Calculated properties

## BrLiO2Te in P2_1/m
r2SCAN+rVV10 results
calculated density: 4.80 g/cc
energy above the convex hull of competing phases: -7 meV per atom
cohesive energy: 3.64 eV/atom